interstitial O in amorphous InGaZnO4 (cooled at 3 K/ps) (at a site where it rests at charge 0 as a peroxide ion, with O bonded to Ga at 2.04 Å, Zn at 2.13 Å, In at 2.27 Å, and O bonded to In at 2.16 Å, In at 2.20 Å) was studied in HSE06 (relaxed in HSE06) (remark: a learned potential made the glass; not checked against measurements, and a related check on crystals missed; one site in one model), where its E$_{CBM}$ - E(−1/−2) equals 1.36 eV and its E(−1/−2) - E$_{VBM}$ equals 1.21 eV.